At the r2SCAN meta-GGA level, a Ga atom (neighbours O at 1.84, 1.86, 1.87 and 1.97 Å; nearest metal Zn at 2.90 Å; 1.86 Å from the defect) at an O vacancy (charge +1; the missing O was bonded to 2 In, 1 Ga and 1 Zn; nearest metals Ga at 1.9 Å, Zn at 2.0 Å, In at 2.2 Å, In at 2.3 Å and In at 3.7 Å) in amorphous InGaZnO4 quenched at 270 K/ps (remark: a learned potential made the glass; it may ionize in a larger cell; this form is never the stable one in HSE06) shows a net s spin on the atom (in its PAW sphere) of 0.012 electrons, a net p spin on the atom (in its PAW sphere) of 0.010 electrons and a net d spin on the atom (in its PAW sphere) of 0.004 electrons.